| Compound | Symmetry | Method | Remark | Result | observed |
|---|---|---|---|---|---|
| V4MoSn | P4/mmm | r2SCAN+SOC | - | magnetic anisotropy constant K 0.63 MJ/m³; E_MCA 0.18 meV per magnetic atom | - |
| CaNi3(CO3)4 | R32 | r2SCAN+U | - | modulus of rigidity 46.5 GPa; E 124 GPa; ν 0.34; ρ_calc 3.80 g/cm³; inverse volume compressibility 122 GPa; universal anisotropy factor AU 1.8 | - |
| Zr2S3 | P21/m | r²SCAN | - | reflectance dip wavelength 530 nm; dip reflectivity R_dip 15 % | - |
| orthorhombic TaFeSi | #62 | r²SCAN | - | 5d-projected local density of states at the Fermi level per eV per tantalum atom 0.64; 3d-projected local density of states at the Fermi level per eV per iron atom 0.87; 3p-projected local density of states at the Fermi level per eV per silicon atom 0.10 | - |
| orthorhombic RbPtPb₂ | #63 | r²SCAN | - | mean Rb Bader volume 28.1 Å³; mean Pt Bader volume 28.4 Å³; mean Pb Bader volume 32.6 Å³ | - |
| monoclinic MnPd₆Ag₃ | #11 | r²SCAN | - | manganese electric field gradient (Vzz) -0.80 ×10²¹ V/m²; EFG asymmetry parameter η at the Mn site 0.22; magnitude of the Mn quadrupole coupling constant 6.35 MHz; position of the highest-frequency peak in the manganese NQR spectrum 1.89 MHz | - |
| tetragonal Tm₅Ir₄Si₁₀ | #127 | r²SCAN | 4f levels left out | calculated band-gap energy (incl. SOC) 0.00 eV | - |
| Ti8C3N | P63mc | r²SCAN | - | imaginary part of the interband dielectric function at 0.5 eV 68; imaginary part of the interband dielectric function at 0.75 eV 49; imaginary part of the interband dielectric function at 1 eV 31; imaginary part of the interband dielectric function at 1.25 eV 32; imaginary part of the interband dielectric function at 1.5 eV 25; imaginary part of the interband dielectric function at 2 eV 15 | - |
| orthorhombic La₆Zn₅Bi | #65 | r²SCAN | - | spectral extent of optical hyperbolicity 0.00 eV; average interband contribution to Im(ε) in the 800–2500 nm range 39 | - |
| rhombohedral bismuth trisulfide (Bi₂S₃) | #167 | r2SCAN+rVV10 | - | incompressibility 58 GPa | Bi2S3 (Pnma): bulk modulus 36.6 GPa |
| orthorhombic RuPd₃As₂ | #72 | r²SCAN | - | elastic modulus c11 216 GPa; elastic modulus c12 109 GPa; elastic modulus c13 84.9 GPa; elastic modulus c22 279 GPa; elastic modulus c23 120 GPa; elastic modulus c33 221 GPa | - |
| orthorhombic Ca₃Zn₉Ge₂ | #71 | r²SCAN | - | bulk resistivity times mean free path along the axis where the product is largest 21.4 ×10⁻¹⁶ Ω m² | - |
| tetragonal SrRuRhGe₂ | #119 | r²SCAN | - | nearest-neighbour bond length d(Rh–Ge) 2.44 Å; nearest-neighbour bond length d(Ru–Ge) 2.44 Å; nearest-neighbour bond length d(Sr–Ge) 3.34 Å | - |
| tetragonal Fe₂Ni₅Zn | #139 | r²SCAN | - | modulus of rigidity 80.5 GPa; E 211 GPa; ν 0.31; ρ_calc 8.80 g/cm³; inverse volume compressibility 189 GPa; universal anisotropy factor AU 1.4 | - |
| CaAgHgCl5 | C2/c | r2SCAN+rVV10 | - | silver electric field gradient (Vzz) 11.9 ×10²¹ V/m²; EFG asymmetry parameter η at the Ag site 0.71; calcium electric field gradient (Vzz) -1.13 ×10²¹ V/m²; EFG asymmetry parameter η at the Ca site 0.68; magnitude of the Ca quadrupole coupling constant 1.11 MHz; position of the highest-frequency peak in the calcium NQR spectrum 0.227 MHz | - |
| tetragonal Sr₂NiPd₃Sb₄ | #115 | r²SCAN | - | small-sphere absorption in water over the 400–700 nm range 28 μm²/μm³; small-sphere absorption in water over the 700–1350 nm range 7.2 μm²/μm³ | - |
| tetragonal MgNi₂Cu | #139 | r²SCAN | - | imaginary part of the interband dielectric function at 0.5 eV 52; imaginary part of the interband dielectric function at 0.75 eV 34; imaginary part of the interband dielectric function at 1 eV 25; imaginary part of the interband dielectric function at 1.25 eV 21; imaginary part of the interband dielectric function at 1.5 eV 22; imaginary part of the interband dielectric function at 2 eV 15 | - |
| cubic GdPd₃ | #221 | r²SCAN | - | Drude plasma energy ħΩ_p 4.52 eV; r.m.s. Fermi speed 7.22 ×10⁵ m/s; resistivity–mean free path product (ρλ) 17.7 ×10⁻¹⁶ Ω m² | - |
| monoclinic CaCmV₂O₆ | #7 | r2SCAN+U | - | E_f -3.1 eV/atom | - |
| monoclinic Cu₂(PO₄)F | #15 | r²SCAN | - | mean Bader charge on copper atoms 1.34 e; mean Bader charge on phosphorus atoms 3.88 e; mean Bader charge on oxygen atoms -1.46 e; mean Bader charge on fluorine atoms -0.74 e | - |
| orthorhombic FeCo₅Pt₆ | #71 | r²SCAN | - | mean Bader charge on iron atoms 0.87 e; mean Bader charge on cobalt atoms 0.56 e; mean Bader charge on platinum atoms -0.61 e | - |
| Ti₂PbC MAX phase | - | r²SCAN | - | N(EF) 0.51 per eV per atom | - |
| orthorhombic Cs₂TaNiS₄ | #70 | r2SCAN+rVV10 | - | E_f -1.3 eV/atom | - |
| trigonal K₃UNb₂O₉ | #164 | r2SCAN+U | - | E_VBM − E_VBM(opposite spin) 0.91 eV; CBM offset between the two spin channels 0.04 eV | - |
| monoclinic KLiCoCl₄ | #11 | HSE06 | - | calculated minimum vertical gap between the valence and conduction bands 4.63 eV | - |
| monoclinic Sc₂Pd₄Au₃ | #12 | r²SCAN | - | average interband contribution to Im(ε) in the 800–2500 nm range 29 | - |
| orthorhombic La₃TiO₄Cl₅ | #62 | r²SCAN | - | O 2p PDOS per atom integrated over occupied states 4.8; occupied O 2p band centre relative to the VBM -1.80 eV; Cl 3p PDOS per atom integrated over occupied states 5.4; occupied Cl 3p band centre relative to the VBM -1.54 eV | - |
| cubic GdPt₄In | #216 | r²SCAN | - | reflectivity for light of wavelength 450 nm 56 %; reflectivity for light of wavelength 550 nm 60 %; reflectivity for light of wavelength 633 nm 55 %; reflectivity for light of wavelength 650 nm 55 % | - |
| tetragonal Hf₄Rh₃Zn | #139 | r²SCAN | - | mean Bader charge on hafnium atoms 1.56 e; mean Bader charge on rhodium atoms -1.87 e; mean Bader charge on zinc atoms -0.62 e | - |
| tetragonal YFe₂As₂ | #139 | r²SCAN | - | largest spin magnetic moment in an atom-centered sphere 2.87 μ_B | - |
| tetragonal BaMg₂Pb₂ | #129 | r²SCAN | - | imaginary part of the interband dielectric function at 3 eV 17; imaginary part of the interband dielectric function at 5 eV 4.4 | - |
| rhombohedral La₈CoRh₃ | #166 | r²SCAN | - | Drude plasma energy ħΩ_p 2.88 eV; r.m.s. Fermi speed 3.36 ×10⁵ m/s; resistivity–mean free path product (ρλ) 21.6 ×10⁻¹⁶ Ω m²; minimum plasma frequency 2.47 eV; ħω_p (max) 3.06 eV; ρλ product along the best axis 19.5 ×10⁻¹⁶ Ω m² | - |